According to r2SCAN with HSE06 band edges, zinc oxide (0001) with a pentatantalum trisilicide overlayer (remark: this method failed its lab check) has an E_c − E_F at the interface of -0.38 eV and an E_F − E_v at the interface of 2.88 eV.
According to r2SCAN with HSE06 band edges, MgAu on AlN(10-10) (remark: this method failed its lab check) has an E_c − E_F at the interface of 2.36 eV and an E_F − E_v at the interface of 3.25 eV.
According to r2SCAN+rVV10 with HSE06 band edges, YGa2(11-20) [P6/mmm]/red lead (110) [Pbam] (remark: this method failed a lab check: a barrier's change between two metals on one substrate) has an E_c − E_F at the interface of -0.01 eV and an E_F − E_v at the interface of 1.76 eV.
At the r2SCAN with HSE06 band edges level, Rh on ZnO(0001) (remark: this method failed its lab check) shows an E_c − E_F at the interface of 0.73 eV and an E_F − E_v at the interface of 1.77 eV.
At the r2SCAN+rVV10 with HSE06 band edges level, the rhenium(0001)/lithium chloride (001) (rock salt structure) interface shows an E_c − E_F at the interface of 3.85 eV.
According to r2SCAN with hybrid band edges, amorphous Ti0.8Pr0.2O1.9 on GaN (remark: a learned potential made the glass; this method failed a lab check: barrier for electrons; 4f levels left out) has a conduction band offset of Ti0.8Pr0.2O1.9 with respect to GaN of 0.728 eV.
At the r2SCAN+rVV10 with HSE06 band edges level, the nickel(001)/boron nitride (110) (zinc blende structure) interface shows an E_c − E_F at the interface of 3.10 eV.
At the r2SCAN+rVV10 with HSE06 band edges level, monolayer ZrSe2 on NbC(100) (remark: this method failed a lab check: a barrier's change between two contacts, against spectra) shows an E_c − E_F at the interface of 0.222 eV and an E_F − E_v at the interface of 0.82 eV.
At the r2SCAN with hybrid band edges level, a film of a-P0.7Sc0.3O2.2 on gallium nitride (remark: a learned potential made the glass; this method failed a lab check: barrier for electrons) shows a conduction band offset of P0.7Sc0.3O2.2 with respect to GaN of 4.62 eV.
At the r2SCAN+rVV10 with HSE06 band edges level, Mo3B2(100) [P4/mbm]/Mg3Nb6O11(01-12) [P-3m1] (remark: this method failed a lab check: a barrier's change between two metals on one substrate) shows an E_c − E_F at the interface of 0.67 eV and an E_F − E_v at the interface of 0.51 eV.
According to r2SCAN with HSE06 band edges, gallium nitride (10-10) with a tantalum hemicarbide overlayer (remark: this method failed its lab check) has an E_c − E_F at the interface of 0.59 eV and an E_F − E_v at the interface of 2.57 eV.
At the r2SCAN+rVV10 with HSE06 band edges level, Fddd TiGe2(111) on I4/mmm Pr2O2Te(102) (remark: this method failed a lab check: a barrier's change between two metals on one substrate; 4f levels left out) shows an E_c − E_F at the interface of 1.35 eV and an E_F − E_v at the interface of 0.90 eV.